Calculated properties

According to r2SCAN on rescaled PBEsol geometries, brittle cleavage along a (0001) sheet of Nb solutes occupying Co lattice sites in Co (space group P63/mmc, hexagonal) (niobium sheet concentration 4.78/nm², equivalent to 1 in every 4 primitive planar cells, neutral supercell, split at an interlayer distance of 1.98 Å) (remark: the same calculation in PBEsol missed its lab check) has a relaxed ΔW_sep per Nb atom (bulk-to-surface E_seg, negative if embrittling) of -0.20 eV and a relative change in relaxed work of separation with respect to the pure crystal of -3.5 %.